Calculations on NpIClF (space group R3m) with DFT-HSE06 yield a calculated monolayer band gap of 3.56 eV.
Calculations on O₇STe₂ (space group Pmn2₁, #31) with r2SCAN+rVV10 yield a calculated monolayer band gap of 4.03 eV, a calculated lowest single-layer direct bandgap of 4.22 eV and a calculated monolayer band gap with spin-orbit coupling of 3.96 eV.